Q: What does r²SCAN on r²SCAN+rVV10 geometries give for a Cl atom (bonded to Zr; one of 4 alike) of intact adsorbed ZrCl4 on (2×1)-reconstructed Si(100) surface with each dimer atom capped by one F (at a coverage of 0.85/nm²) (remark: at best metastable, as a reacted form is lower)?
A: The Bader effective charge of chlorine in the ground state is -0.55 e, the Cl Bader charge (core-hole state, incl. hole charge) is 0.12 e, the Bader electrons gained by the adsorbate upon core-hole creation (overestimates the charge transfer) is 0.11 and the range of initial-state Cl 2p3/2 core-level shifts among like atoms (max − min) is 0.32 eV.

Q: What does HSE06 on r²SCAN geometries give for an O atom (bonded to 2 In and 1 Ga; to 2 In and 2 Ga without the defect; 2.90 Å from the defect) at an O vacancy holding one H (charge +1; as H on metal; the missing O was bonded to 1 In, 2 Ga and 1 Zn; nearest metals Ga at 1.9 Å, In at 2.4 Å, Zn at 2.5 Å, Ga at 2.6 Å and Ga at 3.5 Å) in amorphous In-Ga-Zn oxide (In:Ga:Zn = 3:2:1) (remark: such values missed their lab check; a learned potential made the glass)?
A: The ¹⁷O quadrupole coupling C_Q (eQV_zz/h) is 2.06 MHz.

Task: estimate the r²SCAN on HSE06 geometries result for the point defect Pt_Ga in zinc-blende gallium monoarsenide (space group F-43m, no. 216) (defect charge +1, total spin 1, approximate point group Cs) (remark: the ground state is unsure; sensitive to the k-mesh).
Answer: total spin population on the As atoms 1.09 electrons, total spin population on the Ga atoms 0.33 electrons and total spin population on the Pt atoms 0.59 electrons

Task: estimate the PBEsol on HSE06 geometries result for the point defect Ir_C in cubic diamond (carbon) (charge 0, spin 1/2, about C3v symmetry, nucleus: C with 4 C at 1.50 to 1.56 Å and 1 Ir at 2.50 Å, 2.5 Å from the atom with the most spin, mean of 3 alike).
Answer: isotropic ¹³C hyperfine coupling constant -9.51 MHz, b(¹³C) (where A∥ = a + 2b) 0.61 MHz and Voronoi spin population of the atom 0.009 electrons

Task: estimate the rev-vdW-DF2 result for CH3C-covered Rh(100) (1.16 nm² of surface per periodic cell) (remark: the surface itself rearranges; a forced packing, past saturation).
Answer: work function for an areal density of 13.8 adsorbates per nm² 3.07 eV and q_Bader per adsorbate (average, 13.8 nm⁻²) -0.30 e

Task: estimate the rev-vdW-DF2 result for solid Sn(C12H20P)2 (C12H20P has SMILES CC(C)(C)c1ccc(C(C)(C)C)[p-]1) (molecular solid, space group P21/c, 8 f.u. per primitive cell, ordered approximation to the disordered crystal) (remark: this method missed its lab check on differences between like compounds; this functional's sublimation energies depend on the pseudopotentials).
Answer: sublimation energy at 0 K without ZPE 142.2 kJ/mol, Δ_subH at 298 K (approximated by static Δ_subE − 2RT) 137.2 kJ/mol, negative of the intermolecular contribution to the lattice energy (−U_inter) 150.1 kJ/mol and energy of the gas-phase optimised molecule relative to the isolated molecule in its crystal conformation -7.9 kJ/mol

Task: estimate the one-shot HSE06 on r²SCAN+rVV10 orbitals and geometries result for an unsupported 8-cation-layer (011) slab cleaved from ferroelectric o-ZrO2 (Pca21) (polarization along c, 1 Cl⁻ adsorbed on the positive surface and 1 H⁺ on the negative surface per 38 Å² cell) (remark: not checked against measurements; the bare film is only metastable).
Answer: E(products) − E(reactants) per pair of charges put on the faces when the bare slab takes up HCl -2.855 eV

Task: estimate the HISS + one-dimensional multiphonon theory with HSE06 coupling result for the point defect Ta_Ga in 3C-gallium monophosphide (net spin moment: 0 μB for charge +2, 1 μB for charge +1) (remark: other routes probably dominate; such values missed their lab check badly, and real capture can be far faster).
Answer: direct nonradiative multiphonon hole capture cross section at T = 300 K, initial charge state +1 7.6e-20 cm²

Q: What does DFT-HSE06 give for the oxygen monovacancy in the near-interface region of HfO2/SiO2 on (001) Si0.75Ge0.25 under Si-matched in-plane strain (2.6 Å into the amorphous SiO2 from interface 1, the upper (001) face of Si0.75Ge0.25 against SiO2, total charge 0, reaction: among the atoms of Si-Si + H2O, a step that breaks Si-H and O-H and forms Si-H and O-H) (remark: one path at one site in one model; not checked against measurements)?
A: The IS energy referenced to the separated reactants, neutral site and gas-phase H2O is -2.68 eV and the FS energy referenced to the separated reactants, neutral site and gas-phase H2O is -2.68 eV.

Task: estimate the HSE06 on r²SCAN geometries result for an O atom (bonded to 3 Ga; 2.59 Å from the defect) at an O vacancy (charge +2; the missing O was bonded to 2 Ga and 1 Zn; nearest metals Ga at 1.7 Å, Ga at 2.3 Å, Zn at 2.5 Å, Ga at 3.4 Å and Zn at 3.7 Å) in amorphous 2:3:1 indium-gallium-zinc oxide (remark: such values missed their lab check; a learned potential made the glass; includes a lasting rearrangement of the glass).
Answer: ¹⁷O quadrupole coupling C_Q (eQV_zz/h) 6.14 MHz

Task: estimate the r²SCAN on r²SCAN+rVV10 geometries result for the reaction Ge-S + HBr → Ge-Br + H-S of one molecule with one Ge-S bond in amorphous GeS2 network (minimum encountered when sampling such bonds) (remark: barely checked against measurements; a learned potential made the glass; probably about 0.2 eV too low, to judge by coupled cluster on molecules; the molecule may have easier ways to react).
Answer: transition state energy ETS (referenced to the free gas and pristine glass) 0.16 eV

Q: What does r²SCAN+rVV10 give for the reaction SiHCl3(g) → SiHCl2* + Cl* (dissociative adsorption; SiHCl2 goes to the Ge atom and Cl to the B atom) at the two atoms of one dimer (bare Ge and bare B) on hydrogen-passivated (2×1) reconstruction of the germanium (001) surface, outside the reaction site (cell cross-section 2.56 nm² parallel to the surface) (remark: its electronic state is in doubt)?
A: The zero-point correction to ΔE_rxn, from the separated reactants to the product is 0.00 eV.

Task: estimate the harmonic transition-state theory on optB88-vdW//rev-vdW-DF2 result for the reaction SiH3CH3* → SiH2CH3* + H* on Si-terminated tetragonal MoSi2(112) precovered with 1.8 C6H6 per nm² (1.65 nm² cell) (remark: the same calculation in rev-vdW-DF2 missed its lab check on clean surfaces' barriers).
Answer: base-10 logarithm of the forward reaction rate constant in s⁻¹ at 200 °C 5.4, base-10 logarithm of the forward reaction rate constant in s⁻¹ at 300 °C 6.5 and base-10 logarithm of the forward reaction rate constant in s⁻¹ at 400 °C 7.2

Q: What does PBEsol on r²SCAN geometries give for Li diffusing by the vacancy mechanism in zirconium disilicide (space group Cmcm, no. 63) (substitutional on the Si site, bound to V_Si, lattice parameters c < a < b, chemical-potential bounds set by elemental phases or spontaneous vacancies, no competing compounds) (remark: the same calculation in r2SCAN missed its lab check; diffusion in real samples may be far faster)?
A: The Q with thermal equilibrium vacancies (Zr-rich limit) is 1.37 eV and the Q with thermal equilibrium vacancies (Si-rich limit) is 2.51 eV.

Task: estimate the r²SCAN ΔSCF on r²SCAN+rVV10 geometries result for an N atom (bonded to C and W) of intact adsorbed W(NtBu)2(NMe2)2 on clean NiSi(010) (Pnma setting, b the shortest axis) (at a coverage of 0.44/nm²) (remark: not checked against measurements; the thin slab distorts; the surface is metastable, as it has a lower form; partly dissociated, with a bond stretched by over 18%).
Answer: core-level N 1s binding-energy shift (relative to N bonded to C and W in gaseous W(NtBu)2(NMe2)2, after adding the adsorbate-free surface's work function) 0.01 eV, initial-state part of the N 1s shift (relative to N bonded to C and W in gaseous W(NtBu)2(NMe2)2, after adding the adsorbate-free surface's work function) 2.25 eV and final-state (screening) part of the N 1s shift (relative to N bonded to C and W in gaseous W(NtBu)2(NMe2)2, after adding the adsorbate-free surface's work function) -2.24 eV

Task: estimate the DFT-r2SCAN result for O-deficient, Gd-doped monoclinic Hf0.5Zr0.5O2 (P21/c), 6.25% of cation sites holding Gd and 1.56% of O sites empty for charge neutrality (epitaxially strained to the (001) plane of the polar phase at +2% biaxial strain, in its own lowest-energy orientation, single Hf15Zr15Gd2O63 SQS) (remark: not checked against measurements).
Answer: ΔE relative to the polar Pca2_1 film -74.2 meV per formula unit